DFT results

r²SCAN+SOC predicts that a neutral zirconium-site vacancy (site 2 of 2) in ScSe8Zr4 in R-3m, No. 166 (26-atom cell) has a D(E) averaged from about 0.4 eV below to about 0.4 eV above EF of 0.356 states/eV per atom.

r2SCAN meta-GGA predicts that a neutral vanadium antisite on the tantalum site in AlTaV in Imma, No. 74 (36-atom cell) has an average nearest-neighbor outward relaxation at the defect site of -0.013 Å and a largest atomic shift in the host crystal of 0.023 Å.

r2SCAN meta-GGA predicts that a neutral iron antisite on the iridium site (site 3 of 7) in Fe3Ir13 in Amm2, No. 38 (32-atom cell) has a D(E) averaged from about 0.4 eV below to about 0.4 eV above EF of 0.878 states/eV per atom, a spin polarization around the Fermi energy of 0.85 %, a total spin magnetic moment of the cell of 23.86 μ_B and a largest single-site spin moment (m_max) of 3.323 μ_B.

r2SCAN meta-GGA predicts that LuTeH in P-6m2 has an orientationally averaged effective hole mass (harmonic average) of 0.192 m_0.

DFT (PBEsol) gives AgK4Li3Se4 in I-42m, No. 121 a one-third of the trace of the high-frequency dielectric tensor of 4.635 and a long-wavelength refractive index n∞ averaged over polarisation directions of 2.153.

r2SCAN meta-GGA predicts that a neutral lanthanum antisite on the magnesium site in AlGa2LaMg in I-4m2, No. 119 (25-atom cell) has an average nearest-neighbor outward relaxation at the defect site of 0.184 Å and a largest atomic shift in the host crystal of 0.185 Å.

PET-OMat-S (machine-learned potential) gives boron substituting for gallium in Al3Ga2InP6 in P1, No. 1 (1 in 6) a substitution energy of 1.12 eV.

DFT (PBEsol) gives a neutral selenium-site vacancy (site 5 of 5) in SSe7Zn8 in Cm, No. 8 (32-atom cell, from the pure elements) (remark: doubtful: it relaxed to a cell whose proportions differ from the given one's by over 8%) an E_f of 3.46 eV.

B1WC predicts that In5Ga3Te2Se6 in P1 has a theoretical largest gap near EF of 1.227 eV and a theoretical E_LUMO − E_HOMO of 1.227 eV.

DFT (PBEsol) gives the (10-10) surface of MnFeSi in P-62m (16.4 Å film) a net spin moment of 1.41 μB/atom.

PET-MAD-S 1.6+D3(BJ) (machine-learned potential) gives CaYIr in F-43m an atomic volume of 25.5 A^3/atom.

PBEsol+SOC gives the (110) surface of RuCo2Al in Fm-3m (4.1 Å film) an E_vac − EF of 4.87 eV.